Calculated properties

When BaCa3ZnTe5 [Cm, no. 8] is calculated with DFT (PBEsol) (remark: doubtful), the mean electronic relative permittivity is 7.942 and the long-wavelength refractive index (mean over directions) is 2.818.
In experiments on SiO2 (amorphous), the electronic permittivity is 2.13 (293 K, square of refractive index). In experiments on SiO2 (quartz, P3121), the refractive index is 1.553 (at 589.3 nm, 293 K). We ran r2SCAN+D4 on SiO2 [Ibam] and found that its mean electronic relative permittivity is 2.343 and its long-wavelength refractive index (mean over directions) is 1.531.